First-principles data

Task: estimate the r2SCAN result for IrCo3 [R-3m].
Answer: electronic density of states near the Fermi level (within about 0.2 eV) 0.900 states/eV per atom, average band velocity magnitude at E_F 3.865 10⁵ m/s, spin polarization near the Fermi level -65.27 % and largest atomic spin magnetic moment 2.013 μB